DFT results

crystal & symmetry & system & functional & result \\
\hline
Sn$_4$C$_2$TeSe & No. 187 & - & r2SCAN meta-GGA & single-crystal elastic constant C33 136.4 GPa; single-crystal elastic constant C44 43.46 GPa; ν$_H$ 0.318; longitudinal wave velocity of the polycrystalline aggregate 4.194 km/s; isotropic aggregate V$_S$ 2.165 km/s; elastic-constant Debye temperature T$_D$ 264.6 K \\
Ti$_4$GaC$_2$O & No. 187 & - & r2SCAN meta-GGA & single-crystal elastic constant C33 360.1 GPa; single-crystal elastic constant C44 120.8 GPa; ν$_H$ 0.205; longitudinal wave velocity of the polycrystalline aggregate 8.305 km/s; isotropic aggregate V$_S$ 5.061 km/s; elastic-constant Debye temperature T$_D$ 732.1 K \\
HfS2 & R-3m & - & rev-vdW-DF2 & single-crystal elastic constant C33 38.01 GPa; single-crystal elastic constant C44 6.06 GPa; ν$_H$ 0.256 \\
ZnAl2HfN4 & I-42m & - & DFT (PBEsol) & single-crystal elastic constant C33 265.8 GPa; single-crystal elastic constant C44 95.74 GPa; ν$_H$ 0.322; longitudinal wave velocity of the polycrystalline aggregate 6.666 km/s; isotropic aggregate V$_S$ 3.418 km/s; elastic-constant Debye temperature T$_D$ 500.8 K \\
Mo$_2$Co & No. 140 & - & HSE06 hybrid DFT & single-crystal elastic constant C33 462.9 GPa; single-crystal elastic constant C44 141.8 GPa; ν$_H$ 0.314; longitudinal wave velocity of the polycrystalline aggregate 6.700 km/s; isotropic aggregate V$_S$ 3.487 km/s; elastic-constant Debye temperature T$_D$ 486.6 K \\
AlW4 & I4/m & - & r2SCAN meta-GGA & single-crystal elastic constant C33 434.7 GPa; single-crystal elastic constant C44 163.6 GPa; ν$_H$ 0.283; longitudinal wave velocity of the polycrystalline aggregate 5.271 km/s; isotropic aggregate V$_S$ 2.902 km/s; elastic-constant Debye temperature T$_D$ 384.9 K \\
Mg$_3$Ga$_2$O$_6$ & No. 160 & - & DFT (PBEsol) & single-crystal elastic constant C33 244.8 GPa; single-crystal elastic constant C44 49.15 GPa; ν$_H$ 0.358; longitudinal wave velocity of the polycrystalline aggregate 7.148 km/s; isotropic aggregate V$_S$ 3.366 km/s; elastic-constant Debye temperature T$_D$ 505.2 K \\
Ta$_4$FeCu$_3$ & No. 123 & - & r2SCAN meta-GGA & single-crystal elastic constant C33 256.2 GPa; single-crystal elastic constant C44 91.51 GPa; ν$_H$ 0.389; longitudinal wave velocity of the polycrystalline aggregate 4.390 km/s; isotropic aggregate V$_S$ 1.869 km/s; elastic-constant Debye temperature T$_D$ 257.3 K \\
AlB$_4$N$_5$ & No. 119 & - & GFN1-xTB (tight binding) & single-crystal elastic constant C33 547.3 GPa; single-crystal elastic constant C44 226.1 GPa; ν$_H$ 0.201; Vickers hardness predicted by an empirical model 33.59 GPa; longitudinal wave velocity of the polycrystalline aggregate 13.27 km/s; isotropic aggregate V$_S$ 8.120 km/s \\
Ti$_2$WB$_2$ & No. 127 & - & DFT (PBEsol) & single-crystal elastic constant C33 421.1 GPa; single-crystal elastic constant C44 188.3 GPa; ν$_H$ 0.206; longitudinal wave velocity of the polycrystalline aggregate 7.377 km/s; isotropic aggregate V$_S$ 4.489 km/s; elastic-constant Debye temperature T$_D$ 658.5 K \\
ZrNiAuSi$_2$ & No. 119 & keeping the ZrNiCuSi$_2$ lattice & DFT (PBEsol) & single-crystal elastic constant C33 411.4 GPa; single-crystal elastic constant C44 98.52 GPa; ν$_H$ 0.348; longitudinal wave velocity of the polycrystalline aggregate 6.201 km/s; isotropic aggregate V$_S$ 2.990 km/s; elastic-constant Debye temperature T$_D$ 418.5 K \\
Ba$_2$PBr & No. 166 & - & r2SCAN meta-GGA & single-crystal elastic constant C33 40.63 GPa; single-crystal elastic constant C44 18.11 GPa; ν$_H$ 0.260; longitudinal wave velocity of the polycrystalline aggregate 3.478 km/s; isotropic aggregate V$_S$ 1.981 km/s; elastic-constant Debye temperature T$_D$ 195.7 K \\
CdZn$_3$Te$_4$ & No. 121 & - & r2SCAN meta-GGA & single-crystal elastic constant C33 65.99 GPa; single-crystal elastic constant C44 29.82 GPa; ν$_H$ 0.297; longitudinal wave velocity of the polycrystalline aggregate 3.677 km/s; isotropic aggregate V$_S$ 1.975 km/s; elastic-constant Debye temperature T$_D$ 211.6 K \\
BaYFe$_4$P$_4$ & No. 123 & at 3 gigapascals & HSE06 hybrid DFT & single-crystal elastic constant C33 170.2 GPa; single-crystal elastic constant C44 90.31 GPa; ν$_H$ 0.205; longitudinal wave velocity of the polycrystalline aggregate 6.584 km/s; isotropic aggregate V$_S$ 4.012 km/s; elastic-constant Debye temperature T$_D$ 533.8 K \\
BaNi$_2$Si & No. 194 & - & DFT (PBEsol) & single-crystal elastic constant C33 120.5 GPa; single-crystal elastic constant C44 12.31 GPa; ν$_H$ 0.335; longitudinal wave velocity of the polycrystalline aggregate 4.429 km/s; isotropic aggregate V$_S$ 2.207 km/s; elastic-constant Debye temperature T$_D$ 275.4 K \\
Ta2W2Cu & I4/mmm & - & r2SCAN meta-GGA & single-crystal elastic constant C33 297.0 GPa; single-crystal elastic constant C44 93.70 GPa; ν$_H$ 0.348; longitudinal wave velocity of the polycrystalline aggregate 4.590 km/s; isotropic aggregate V$_S$ 2.214 km/s; elastic-constant Debye temperature T$_D$ 294.4 K \\
magnesium nitride (Mg$_3$N$_2$) & No. 194 & - & DFT-LDA & single-crystal elastic constant C33 221.3 GPa; single-crystal elastic constant C44 89.57 GPa; ν$_H$ 0.229; longitudinal wave velocity of the polycrystalline aggregate 9.005 km/s; isotropic aggregate V$_S$ 5.340 km/s; elastic-constant Debye temperature T$_D$ 760.6 K \\
Mg4STe3 & P3m1 & - & DFT (PBEsol) & single-crystal elastic constant C33 60.33 GPa; single-crystal elastic constant C44 10.20 GPa; ν$_H$ 0.363; longitudinal wave velocity of the polycrystalline aggregate 3.966 km/s; isotropic aggregate V$_S$ 1.840 km/s; elastic-constant Debye temperature T$_D$ 197.7 K \\
MoPt$_7$ & No. 187 & - & HISS & single-crystal elastic constant C33 387.4 GPa; single-crystal elastic constant C44 38.92 GPa; ν$_H$ 0.391; longitudinal wave velocity of the polycrystalline aggregate 4.377 km/s; isotropic aggregate V$_S$ 1.853 km/s; elastic-constant Debye temperature T$_D$ 253.0 K \\
BaRu2SiP & I4mm & - & DFT (PBEsol) & single-crystal elastic constant C33 75.29 GPa; single-crystal elastic constant C44 56.09 GPa; ν$_H$ 0.212; longitudinal wave velocity of the polycrystalline aggregate 4.825 km/s; isotropic aggregate V$_S$ 2.918 km/s; elastic-constant Debye temperature T$_D$ 358.1 K \\
HfCoGe2 & P4/nmm & - & HSE06 hybrid DFT & single-crystal elastic constant C33 212.9 GPa; single-crystal elastic constant C44 108.3 GPa; ν$_H$ 0.236; longitudinal wave velocity of the polycrystalline aggregate 5.145 km/s; isotropic aggregate V$_S$ 3.025 km/s; elastic-constant Debye temperature T$_D$ 399.6 K \\
Sc4AuAg2In & R-3m & - & r2SCAN meta-GGA & single-crystal elastic constant C33 170.1 GPa; single-crystal elastic constant C44 30.46 GPa; ν$_H$ 0.330; longitudinal wave velocity of the polycrystalline aggregate 4.375 km/s; isotropic aggregate V$_S$ 2.201 km/s; elastic-constant Debye temperature T$_D$ 269.1 K \\
W$_2$CoNiAl$_4$ & No. 99 & - & DFT (PBEsol) & single-crystal elastic constant C33 250.7 GPa; single-crystal elastic constant C44 109.7 GPa; ν$_H$ 0.310; longitudinal wave velocity of the polycrystalline aggregate 5.770 km/s; isotropic aggregate V$_S$ 3.025 km/s; elastic-constant Debye temperature T$_D$ 424.9 K \\
Ti$_5$Cu$_3$ & No. 123 & - & DFT (PBEsol) & single-crystal elastic constant C33 168.0 GPa; single-crystal elastic constant C44 85.06 GPa; ν$_H$ 0.335; longitudinal wave velocity of the polycrystalline aggregate 5.800 km/s; isotropic aggregate V$_S$ 2.889 km/s; elastic-constant Debye temperature T$_D$ 394.8 K \\
Pb$_4$Mg$_2$Se$_5$Te & No. 164 & keeping the Pb$_4$Cd$_2$Se$_5$Te lattice & DFT (PBEsol) & single-crystal elastic constant C33 79.97 GPa; single-crystal elastic constant C44 38.67 GPa; ν$_H$ 0.267; longitudinal wave velocity of the polycrystalline aggregate 3.511 km/s; isotropic aggregate V$_S$ 1.979 km/s; elastic-constant Debye temperature T$_D$ 218.4 K \\
SnPt$_2$S$_3$Se$_3$ & No. 156 & - & rVV10 & single-crystal elastic constant C33 36.14 GPa; single-crystal elastic constant C44 14.70 GPa; ν$_H$ 0.266 \\
MnRh$_2$In$_4$ & No. 123 & - & DFT (PBEsol) & single-crystal elastic constant C33 157.4 GPa; single-crystal elastic constant C44 63.48 GPa; highest Gamma-point phonon wavenumber of the calculated cell 221.7 cm⁻¹; maximum local spin moment 3.260 μB; ν$_H$ 0.342; longitudinal wave velocity of the polycrystalline aggregate 4.352 km/s \\
Zr3TiC2In2 & P3m1 & - & r2SCAN meta-GGA & single-crystal elastic constant C33 237.6 GPa; single-crystal elastic constant C44 81.76 GPa; ν$_H$ 0.208; longitudinal wave velocity of the polycrystalline aggregate 6.069 km/s; isotropic aggregate V$_S$ 3.683 km/s; elastic-constant Debye temperature T$_D$ 466.0 K \\
Nb3Mo2Cu & P4/mmm & - & r2SCAN meta-GGA & single-crystal elastic constant C33 299.4 GPa; single-crystal elastic constant C44 37.01 GPa; ν$_H$ 0.370; longitudinal wave velocity of the polycrystalline aggregate 5.503 km/s; isotropic aggregate V$_S$ 2.501 km/s; elastic-constant Debye temperature T$_D$ 332.2 K \\
KLaBr4 & P4/mmm & - & HSE06 hybrid DFT & single-crystal elastic constant C33 32.72 GPa; single-crystal elastic constant C44 6.26 GPa; ν$_H$ 0.301; longitudinal wave velocity of the polycrystalline aggregate 3.120 km/s; isotropic aggregate V$_S$ 1.666 km/s; elastic-constant Debye temperature T$_D$ 169.9 K \\
Ti$_2$Fe$_2$Ir$_2$AlGa & No. 115 & - & r2SCAN meta-GGA & single-crystal elastic constant C33 398.3 GPa; single-crystal elastic constant C44 144.8 GPa; ν$_H$ 0.255; longitudinal wave velocity of the polycrystalline aggregate 6.187 km/s; isotropic aggregate V$_S$ 3.548 km/s; elastic-constant Debye temperature T$_D$ 496.6 K \\
CaPtN & No. 131 & keeping the BaPtN lattice & r2SCAN meta-GGA & single-crystal elastic constant C33 55.85 GPa; single-crystal elastic constant C44 6.17 GPa; ν$_H$ 0.326 \\